First-principles data

formula & case & method & remark & result \\
\hline
amorphous InGaZnO4 (cooled at 270 K/ps) & In atom (neighbours O at 2.09, 2.12, 2.21, 2.26 and 2.27 Å; nearest metal Ga at 2.93 Å; 2.42 Å from the defect) at an O vacancy holding one H (charge 0; as H on metal; the missing O was bonded to 1 In, 1 Ga and 2 Zn; nearest metals Ga at 1.8 Å, Zn at 2.1 Å, In at 2.4 Å, Zn at 2.6 Å and Ga at 2.6 Å) & LAK on r²SCAN geometries & not checked against measurements; a learned potential made the glass; the isotropic part lacks core polarization; this form is never the stable one in HSE06 & isotropic hyperfine constant A_iso of ¹¹⁵In 1540 MHz; smallest-magnitude principal value of the ¹¹⁵In hyperfine tensor 1459 MHz; middle eigenvalue of the In-115 hyperfine matrix (ordered by magnitude) 1463 MHz; principal value of A(¹¹⁵In) with the largest magnitude 1698 MHz \\
amorphous In-Ga-Zn-O (In:Ga:Zn = 1:1:4) & O atom (bonded to 3 Zn; to 1 In and 3 Zn without the defect; 2.39 Å from the defect) at interstitial H (charge -1; as a hydroxyl; nearest metals In at 2.4 Å, Zn at 2.5 Å, In at 2.6 Å, Zn at 2.6 Å and Ga at 3.5 Å) & DFT (r2SCAN) & not checked against measurements; a learned potential made the glass; it may ionize in a larger cell; metals trap two of the electrons, and in HSE06 such forms are almost never as stable as charge +1; without the cell's charged background, about 0.2 eV higher per unit of positive charge; with the core hole its sign may differ & initial-state O 1s core-level shift (CLS) from the mean O binding energy in the defect-free film -0.49 eV; initial-state O 1s core-level shift (CLS) from the same atom's binding energy in the pristine structure -0.46 eV \\
the reaction SiH4* + Cl* → SiH3* + HCl* on Mo(110) precovered with 8.9 Cl per nm² & 1.12 nm² cell & rev-vdW-DF2 & this method missed its lab check on clean surfaces' barriers; the layer rearranges into a higher form than its reference, and a lower one may exist; a lower path, on which other bonds change too, may exist; only an estimate, as no saddle converged & transition-state energy relative to the separately adsorbed products 1.11 eV \\
cubic O3Sc2 & oxygen-site hydrogen (H(O)) & hybrid DFT (HSE06) & the host's gap may be too narrow; this method missed its lab check & (+/0) CTL above the VBM 5.13 eV; (+/0) CTL below the CBM 0.59 eV; (0/-) CTL above the VBM 5.43 eV; (0/-) CTL below the CBM 0.28 eV \\
MoCl5 adsorbate on the clean (111) surface of copper & molecular adsorption, coverage 1.14 nm⁻² & r²SCAN+rVV10 & - & Bader net charge on the adsorbed molecule or its fragments -1.17 e; work function change upon adsorption 1.02 eV; absolute value of the Hirshfeld magnetic moment on the adsorbate 2.70 μ_B \\
the second transition state in the aqueous cleavage of the Ga-O bond of Ga(OH)2(H2O)-OIn(OH)2(H2O) (a cluster model of an oxide of In, Ga, Zn or Sn, such as IGZO or ITO) by H2O2 (keeping its O-O bond) & 3 further explicit waters, etchant at 1 mol/L, a path on which the metal first binds the new group; at this point: Ga-O breaks & B3LYP-D4/C-PCM & - & Ga–O(leaving group) distance 2.595 angstrom; imaginary frequency (absolute value) 67 cm⁻¹ \\
C2H2* dissociation to 2 CH* on Rh(111) pre-covered with 15.9 Si atoms/nm² & surface cell area 1.01 nm² & harmonic transition-state theory on r²SCAN+rVV10//rev-vdW-DF2 & the same calculation in rev-vdW-DF2 missed its lab check on clean surfaces' barriers; the slab's lower magnetic state isn't used & lg(k_fwd/s⁻¹) at 200 °C 2.9; lg(k_fwd/s⁻¹) at 300 °C 4.7; lg(k_fwd/s⁻¹) at 400 °C 5.9; log10 of the backward rate constant in site⁻¹ s⁻¹ at 300 °C and unit coverages -0.8; log10 of the reactive uptake coefficient per gas-surface collision at T = 300 °C 0.0 \\
aqueous-phase transformation of the distorted octahedral complex [Sc(OH)3(H2O)3] into the trigonal bipyramidal complex [Sc(OH)3(H2O)2] (both singlets) & water gained or lost referenced to the liquid & PBE0-D3(BJ)/SMD//B3LYP-D4 with no outer waters & not checked against measurements & ΔG⦵ at 25 °C 7.1 kJ mol⁻¹ \\